Simulation summary

Within DFT-LDA, the neutral Zn vacancy ($\mathrm{V_{Zn}}$) in Mg$_4$Zn$_3$ (space group R$\bar{3}$, No. 148) (28-atom cell) is found to have a density of states within about 0.4 eV of the Fermi level of 0.300 states/eV per atom.
Ca2Zn3 (space group P4/mbm) was studied in GGA-PBEsol, where its density of states within about 0.4 eV of the Fermi level equals 0.722 states/eV per atom.
A W-for-Ti substitution ($\mathrm{W_{Ti}}$) in HfTiCu$_2$Ge$_4$ (space group P4mm, No. 99) (1 in 4) was studied in HSE, where its density of states within about 0.4 eV of the Fermi level equals 0.233 states/eV per atom.
Within GFN1-xTB (tight binding), SnSi$_6$CGe$_6$ (space group Cm, No. 8) is found to have a density of states within about 0.4 eV of the Fermi level of 0.095 states/eV per atom.
Within HSE, the neutral Lu vacancy ($\mathrm{V_{Lu}}$) (site 1 of 3) in Lu$_5$Sn$_3$O (space group Fmmm, No. 69) (36-atom cell) is found to have a density of states within about 0.4 eV of the Fermi level of 0.345 states/eV per atom.
A neutral H interstitial in TiNb2Al2 (space group P4/mbm) (30-atom cell) was studied in r²SCAN, where its density of states within about 0.4 eV of the Fermi level equals 0.638 states/eV per atom.
Within r²SCAN+rVV10, a neutral Zr vacancy (7-fold site) in Zr5Pb3Sb (space group P63/mcm) (36-atom cell) is found to have a density of states within about 0.4 eV of the Fermi level of 0.551 states/eV per atom.
Within GGA-PBEsol, a Lu-for-Y substitution ($\mathrm{Lu_{Y}}$) in LaY$_2$Pd$_9$ (space group P4/mmm, No. 123) (1 in 4) is found to have a density of states within about 0.4 eV of the Fermi level of 0.555 states/eV per atom.
Within r²SCAN, a Sb-for-W substitution ($\mathrm{Sb_{W}}$) in TaWSe$_4$ (space group P$\bar{6}$m2, No. 187) (1 in 4) is found to have a density of states within about 0.4 eV of the Fermi level of 0.440 states/eV per atom.
A neutral Ni-on-Co antisite ($\mathrm{Ni_{Co}}$) in CoNi$_4$Cu$_3$ (space group P2/m, No. 10) (32-atom cell) was studied in r²SCAN, where its density of states within about 0.4 eV of the Fermi level equals 0.989 states/eV per atom, its spin polarisation near the Fermi level equals -58.19 %, its net spin moment of the cell equals 14.34 μB and its largest spin moment on one atom equals 2.057 μB.
Nb$_2$CrFe$_3$ (space group P6$_3$/mmc, No. 194) was studied in WC (remark: doubtful), where its density of states within about 0.4 eV of the Fermi level equals 1.347 states/eV per atom, its spin polarisation near the Fermi level equals -9.08 % and its largest spin moment on one atom equals 1.534 μB.
A neutral Ti-on-Al antisite in Ti3Nb2Al2C3 (space group R-3m) (40-atom cell) was studied in v2-sregTM, where its density of states within about 0.4 eV of the Fermi level equals 0.427 states/eV per atom.
Se substituting for O in ScGeO (space group P4/nmm) (1 in 8) was studied in GGA-PBEsol, where its density of states within about 0.4 eV of the Fermi level equals 0.229 states/eV per atom.
Within AM05, a neutral Ga-on-Pt antisite ($\mathrm{Ga_{Pt}}$) (site 1 of 3) in Ca$_2$Pt$_4$Zn$_3$Ga (space group P$\bar{4}$m2, No. 115) (30-atom cell) is found to have a density of states within about 0.4 eV of the Fermi level of 0.378 states/eV per atom.
The neutral Pt vacancy ($\mathrm{V_{Pt}}$) (9-fold site) in Ca$_3$Pt$_4$Si$_2$ (space group C2/m, No. 12) (27-atom cell) was studied in DFT-LDA, where its density of states within about 0.4 eV of the Fermi level equals 0.487 states/eV per atom.
Ta substituting for Ti (site 2 of 2) in Ti3SnC (space group C2/m) (1 in 18) was studied in GGA-PBEsol, where its density of states within about 0.4 eV of the Fermi level equals 0.975 states/eV per atom.